Simulation summary

hybrid DFT (HSE06) gives Al on Si's site next to Be on Si's site in 4H-SiC [P63mc] (in its lowest form at each charge) (remark: the pair may not be bound; not checked against measurements) a formation energy change ΔE$_{form}$ at the VBM for defect charge -2 and a -1.5% hydrostatic change in cell volume of 77 meV, a formation energy change ΔE$_{form}$ at the VBM for defect charge -2 and a +1.5% hydrostatic change in cell volume of -83 meV, a formation energy at -2% (001) biaxial strain relative to the unstrained crystal, charge state -2, Fermi level at the valence band maximum of 4 meV, a formation energy at +2% (001) biaxial strain relative to the unstrained crystal, charge state -2, Fermi level at the valence band maximum of -444 meV, a formation energy at -1% strain under [100] uniaxial stress relative to the unstrained crystal, charge state -2, energetically most favourable orientation, Fermi level at the valence band maximum of -108 meV and a formation energy at +1% strain under [100] uniaxial stress relative to the unstrained crystal, charge state -2, energetically most favourable orientation, Fermi level at the valence band maximum of -130 meV.
hybrid DFT (HSE06) predicts that Ta on Hf's site next to interstitial N in monoclinic HfO2 [P21/c] (in its lowest form at each charge) (remark: not checked against measurements) has a hydrostatic strain-induced shift in formation energy for charge state q = 0 at ΔV/V = -1.5% of 78 meV, a hydrostatic strain-induced shift in formation energy for charge state q = 0 at ΔV/V = +1.5% of -55 meV, a formation enthalpy change of the defect in charge state 0 with -2% equibiaxial strain in the (001) plane of -131 meV, a formation enthalpy change of the defect in charge state 0 with +2% equibiaxial strain in the (001) plane of 144 meV, a change in defect formation energy at -1% strain under uniaxial stress along [100], charge state 0 of 18 meV and a change in defect formation energy at +1% strain under uniaxial stress along [100], charge state 0 of -10 meV.
hybrid DFT (HSE06) gives the $\mathrm{N_{O}}$–$\mathrm{N_{O}}$ center in theta-Al$_{2}$O$_{3}$ (lowest-energy configuration for each charge state) (remark: not checked against measurements) a hydrostatic strain-induced shift in formation energy for charge state q = 0 at ΔV/V = -1.5% of 72 meV, a hydrostatic strain-induced shift in formation energy for charge state q = 0 at ΔV/V = +1.5% of -67 meV, a formation enthalpy change of the defect in charge state 0 with -2% equibiaxial strain in the (001) plane of 513 meV, a formation enthalpy change of the defect in charge state 0 with +2% equibiaxial strain in the (001) plane of -441 meV, a change in defect formation energy at -1% strain under uniaxial stress along [100], charge state 0 of 124 meV and a change in defect formation energy at +1% strain under uniaxial stress along [100], charge state 0 of -113 meV.